First-principles data

CoSnO4 in P-1
functional: r2SCAN+U+rVV10
largest site-resolved magnetic moment: 0.89 Bohr magnetons
J<sub>s</sub>: 0.00 T
lowest energy among non-FM spin configurations, referenced to FM: -4 meV per magnetic atom

monoclinic CaF<sub>6</sub>Mn<sub>2</sub> in #15
functional: r2SCAN+U
magnetic moment: 0.00 μ_B/atom

hexagonal As<sub>3</sub>BTi<sub>5</sub> in #193
functional: revTPSS
D<sub>calc</sub>: 6.27 g/cc
electronic density of states at the Fermi level N(E<sub>F</sub>): 0.43 per eV per atom

hexagonal B<sub>6</sub>GaTi<sub>4</sub> in #187
functional: the RPA on formation and cohesion (on r2SCAN's orbitals)
E<sub>coh</sub> (RPA): 5.91 eV per atom

chalcopyrite magnesium silicon nitride
functional: G0W0 from r2SCAN
theoretical G0W0+SOC direct band gap: 5.76 eV
theoretical G₀W₀+SOC gap difference E<sub>g</sub>(direct) − E<sub>g</sub>(fundamental): 0.23 eV

hexagonal In<sub>2</sub>N<sub>4</sub>Zn<sub>3</sub> in #194
functional: r²SCAN
average volume per atom: 13.5 A^3/atom

Mo2N in I41/amd
functional: r²SCAN
D<sub>calc</sub>: 9.53 g/cc
crystal binding energy relative to isolated atoms: 5.67 eV per atom
electronic density of states at the Fermi level N(E<sub>F</sub>): 0.675 per eV per atom
measured: density = 9.3 g/cm³ (β, tetragonal)

monoclinic BaO<sub>6</sub> in #15
functional: r²SCAN
ΔH<sub>f</sub>: -0.83 eV per atom